First-principles data

Within rev-vdW-DF2, AlH2(N(CH3)3) adsorbed on Al-terminated θ-CuAl2(001) (remark: this method missed its lab check) is found to have a reaction energy to form it from solid aluminum and gaseous CH₄, NH₃ and H₂ of 1.27 eV. substitutional N at the O site in a-InGaZnO with In:Ga:Zn = 2:1:3 (O site, host d(O–In) = 2.10, 2.10, 2.26 Å and d(O–Zn) = 2.17 Å, EF = E_CBM, μ = ½E(N₂) and ½E(O₂)) was studied in HISS (remark: a learned potential made the glass; not checked against measurements, and a related check on crystals missed; one site in one model), where its formation energy in charge state +1 equals 5.86 eV and its formation energy in charge state -1 equals 4.15 eV. SiHI₂ adsorbed on silicon-terminated CoSi₂(111) after deposition of 16.1 at./nm² of silicon (A = 1.12 nm²) was studied in RPBE//rev-vdW-DF2 (remark: the same calculation in rev-vdW-DF2 missed its lab check on clean surfaces), where its energy of formation from HI(g), SiH₄(g) and H₂(g) equals -1.44 eV. RuO adsorbed on the Ru (101̄5) facet was studied in RPBE//rev-vdW-DF2 (remark: the same calculation in rev-vdW-DF2 missed its lab check), where its formation energy relative to Ru(s), H₂O(g) and H₂(g) equals -0.05 eV. H interstitial near the amorphous Al₂O₃/amorphous InGa₃Zn₂O₈ interface (depth of 0.6 Å in amorphous InGa₃Zn₂O₈ from interface 1, 1 O neighbor(s) in charge state +1, 1 Ga and 1 Zn neighbor(s) in charge state -1, EF = E_VBM of a-InGa₃Zn₂O₈, referenced to molecular H₂) was studied in r2SCAN (remark: one site in one model; its depth differs with its charge; not checked against measurements), where its defect formation energy in charge state -1 equals 2.99 eV. Within rev-vdW-DF2, AlBrCl adsorbed on Al-terminated γ-TiAl(110) (remark: this method missed its lab check) is found to have a reaction energy to form it from solid aluminum and gaseous HBr, HCl and H₂ of -3.58 eV. CH₂OH adsorbed on the Al/Co-terminated CoAl(110) surface was studied in rev-vdW-DF2 (remark: this method missed its lab check), where its energy of formation from CH₄(g), H₂O(g) and H₂(g) equals 0.82 eV. interstitial F in amorphous In-Ga-Zn-O with an In:Ga:Zn atomic ratio of 1:3:6 (site of a twofold-coordinated fluoride anion at charge -1, F–In distances of 2.13 and 2.21 Å, Fermi energy at the conduction band edge, with respect to ½F₂) was studied in DD-PBE0 (remark: a learned potential made the glass; not checked against measurements; one site in one model), where its formation energy in charge state -1 equals -4.76 eV. Within HSE06, O vacancy in low-density a-InGaZnO₄ (density 5.53 g/cm³) (averaged over sites, Fermi level at EC, chemical potential from ½O₂) (remark: a learned potential made the glass; not checked against measurements; some of its traps are shallow in r2SCAN, and may ionise in a larger cell) is found to have a formation energy in charge state 0 of 3.36 eV. SiCl* on Si-terminated tetragonal MoSi₂(112) with O* preadsorbed at 14.5 nm⁻² (A = 1.24 nm²) was studied in RPBE//rev-vdW-DF2 (remark: the same calculation in rev-vdW-DF2 missed its lab check on clean surfaces; the surface itself rearranges; the layer rearranges into a higher form than its reference, and a lower one may exist; the layer has a lower arrangement that the search missed; may include a further rebuilding of the surface), where its energy of formation from SiH₄(g), HCl(g) and H₂(g) equals 0.48 eV and its change in adsorbate binding energy from the clean surface (positive = weakened, negative = strengthened) equals 1.09 eV. Within RPBE//rev-vdW-DF2, atomic hydrogen adsorbed on iridium (111) with carbon preadsorbed at 3.9 atoms/nm² (A = 1.03 nm²) (remark: the same calculation in rev-vdW-DF2 missed its lab check on clean surfaces; the layer rearranges into a lower form than its reference; the search may have missed a lower arrangement of the layer) is found to have a formation energy referenced to gas-phase H₂ of -0.22 eV and a change in adsorbate binding energy from the clean surface (positive = weakened, negative = strengthened) of 0.16 eV. oxygen vacancy (V_O) close to the interface between amorphous HfO₂ and amorphous InGaZn₄O₇ (distance to interface 1 = 1.0 Å, in a-HfO₂, neighbors 2 × Hf, 1 × Zn, EF − E_VBM(a-InGaZn₄O₇) = 0, μ from the O₂ molecule) was studied in r2SCAN (remark: one site in one model; the defect moves or rebonds away from this site; not converged with the cell's size; a lower structure may be missing; not checked against measurements), where its defect formation energy in charge state +2 equals -0.50 eV. Within rev-vdW-DF2, Mo((CH3)3CN)2(CH3NCH2)(N(CH3)2) adsorbed on Mo(110) precovered with 4.6 CN per nm² (1.75 nm² cell) (remark: this method missed its lab check on clean surfaces; the layer rearranges into a higher form than its reference, and a lower one may exist) is found to have a reaction energy to form it from solid molybdenum and gaseous CH₄, NH₃ and H₂ of 8.32 eV and a change in adsorbate binding energy from the clean surface (positive = weakened, negative = strengthened) of 2.67 eV. CCN adspecies on the Si-terminated (011) surface of PtSi (cell axes b < a < c) was studied in r2SCAN+rVV10//rev-vdW-DF2 (remark: the same calculation in rev-vdW-DF2 missed its lab check), where its energy of formation from CH₄(g), NH₃(g) and H₂(g) equals 4.97 eV. Al(CH3CH(CH3)O)Cl adsorbed on Al-terminated Al3Ti(110) was studied in rev-vdW-DF2 (remark: this method missed its lab check), where its E_form (ref. Al(s), CH₄(g), H₂O(g), HCl(g), H₂(g)) equals -1.65 eV. Cp adsorbed on Al/Ni-terminated NiAl(110) precovered with 12.2 Al per nm² (A = 1.64 nm²) was studied in RPBE//rev-vdW-DF2 (remark: the same calculation in rev-vdW-DF2 missed its lab check on clean surfaces), where its reaction energy of formation from gaseous CH₄ and gaseous H₂ equals 6.64 eV.